{"compound": "CoAl", "space_group": "Pm-3m", "system": "free-standing 0.64 nm diameter [111] nanowire, 14 atoms per repeat, as Al7Co7, 300 K, current along the wire", "method": "PBEsol", "remark": "not checked against measurements; a lower magnetic state may have been missed", "ballistic conductance [G₀]": 3.09, "ballistic conductance per unit cross-sectional area [×10¹⁵ S/m²]": 0.744, "area-normalized ballistic conductance relative to bulk": 1.69, "fraction of bulk conductivity at the same constant scattering time": 1.26, "relative contribution of the majority spin channel to the total ballistic conductance [%]": 48}
{"compound": "metallic silver", "space_group": "Fm-3m", "system": "unsupported nanowire of diameter 1.06 nm with its axis along [100], made, periodic cell of 21 atoms, current parallel to the wire, at 300 K", "method": "PBEsol on rescaled r²SCAN geometries", "remark": "not checked against measurements", "G_ball (ΔE_F = -0.2 eV) [G₀]": 9.14, "G_ball (ΔE_F = -0.1 eV) [G₀]": 9.91, "G_ball (ΔE_F = +0.1 eV) [G₀]": 8.49, "G_ball (ΔE_F = +0.2 eV) [G₀]": 7.91}